Computed values

| Formula | System | Functional | Remark | Infrared intensity (per cell, field normal to the surface) [km/mol] |
|---|---|---|---|---|
| H-terminated Si(110) (apart from the reaction site) | band of the bend of H bonded to Ge and Si (the higher in wavenumber of 2 such; one mode per cell) at the reacting site after the step GeH3* → GeH* + H2(g) (at two bonded surface atoms (Si-GeH3 and Si-H)), 1.3 nm² surface cell | r2SCAN+rVV10 | not checked against measurements; this method's intensities are noisy on Si and Ge, and weak ones by twofold or more; the product may have lower forms | 2.7 |
| alpha-cristobalite SiO<sub>2</sub> (101) surface carrying 4.9 × 10¹⁴ single silanols/cm² | band of the bend of CH bonded to two C (the 5th highest in wavenumber of 7 such; one mode per cell) at the reacting site after the step O-H* + SiPh(OMe)3 → O-SiPh(OMe)2* + MeOH, 1.6 nm² surface cell | PBEsol | not checked against measurements; the product may have lower forms | 0.1 |